Calculated properties

| Compound | Symmetry | System | Theory | Surface energy γ [J/m^2] |
|---|---|---|---|---|
| tetragonal scheelite BiVO4(001) | - | 11.6 Å thick film | r2SCAN | 0.46 |
| Co2Pt3Ni | C2/m | (100) surface, 19.6 Å film | EAM (force field) | 2.32 |